Crystal & Space group & Method & Remark & Formation energy from the elements [eV atom⁻¹] & measured \\
\hline
Cu2HgSnSe2Te2 & C2 & DFT-PBEsol & - & -0.18 & - \\
TiRh6Al5 & Cmmm & mBEEF & doubtful: it includes the strain energy of another functional's geometry & -1.25 & - \\
TaNbW6S12Se4 & Imm2 & r2SCAN+D3(BJ) & - & -0.94 & - \\
TiS5 & Cmcm & rVV10 & - & -0.72 & - \\
NbCo3 & R-3m & DFT-PBEsol & - & -0.22 & NbCo3 (phase not stated): formation enthalpy -14.1 kcal/mol (298 K) \\
Mn3Co & Fm-3m & r2SCAN+rVV10 & doubtful: it includes the strain energy of another functional's geometry & 0.04 & - \\
ScPdP & Pnma & vdW-DF-C09 & doubtful: it includes the strain energy of another functional's geometry & -1.33 & - \\
BaIrPtS4O2 & C2 & SevenNet-0 (machine-learned potential) & - & -0.72 & - \\
Sc6SiSe3S2 & C2/m & DFT-r2SCAN & - & -1.82 & - \\
Ti4Cu2O & Fd-3m & DFT-HSE06 & - & -0.91 & - \\
Ta3IrRh2 & P4/mmm & DFT-HSE06 & doubtful: it includes the strain energy of another functional's geometry & -0.65 & - \\
LaY3HfZr3O14 & R-3m & DFT-r2SCAN & - & -3.87 & - \\
SnGeSeTe & R3m & DFT-r2SCAN & doubtful: it includes the strain energy of another functional's geometry & -0.20 & - \\
BaIrGe & P4/nmm & r2SCAN-L & doubtful: it includes the strain energy of another functional's geometry & -0.64 & - \\
NiCo2Ge2 & P-6m2 & r2SCAN+rVV10 & not the ground state & -0.07 & - \\
BaCaSb & P4/nmm & vdW-DF2 & - & -0.86 & - \\